Crystal, Space group, System, Functional, Remark, Magnetic moment [μB per atom]
Ta3Mo2Fe, P4/mmm, "(110) surface, 4.5 Å film", r2SCAN meta-GGA, -, 0.39
CoNiCu3Al5, P4mm, "(110) face, thickness t = 4.1 Å", DFT-LDA, -, 0.00
Mn3Ge, P6_3/mmc, "(10-11) face, thickness t = 15.0 Å", DFT (PBEsol), doubtful, 0.94
MnFe4, R-3m, -, HSE06 hybrid DFT, -, 2.87
LaFeIrSi2, I-4m2, "(100) face, thickness t = 6.1 Å", HSE06 hybrid DFT, -, 0.54
YFe4Sn6, -, "film with its surfaces parallel to the (001) planes, film thickness ~9 Å, plane indexed on the ordered lattice, Pb replacing the outermost Sn atoms", DFT (PBEsol), -, 0.59
ScZrIrCo, F-43m, -, r2SCAN meta-GGA, -, 0.26
Sr2UCu2S5, C2/m, -, r2SCAN meta-GGA, -, 0.20
ThFe2Ge2, I4/mmm, "(101) surface, 3.8 Å film", HSE06 hybrid DFT, -, 0.97
Ti3GaO6, R3, -, DFT (PBEsol), doubtful: two programs disagree under PBEsol, 0.25
LaCoNiP2, -, "film with its surfaces parallel to the (100) planes, thickness ~8 Å, Gd replacing the outermost La atoms", r2SCAN meta-GGA, -, 0.85
NbNi8, I4/mmm, -, HSE06 hybrid DFT, -, 0.42
Pt5Ni7, C2/m, "(001) face, thickness t = 16.4 Å", HSE06 hybrid DFT, "doubtful: the cells may be in different spin or electronic states, so their differences needn't come from the stated change", 0.75
Fe8Si, I4/mmm, "(101) face, thickness t = 9.3 Å", r2SCAN meta-GGA, doubtful: this method may have relaxed the cell to another structure than the given one, 2.40
Ba2RuO2Se2, C2/m, "(010) surface, 10.0 Å film", DFT (PBEsol), -, 0.27
Y2CoMnO6, P2_1/c, "(010) face, thickness t = 8.3 Å", r2SCAN+rVV10, -, 0.66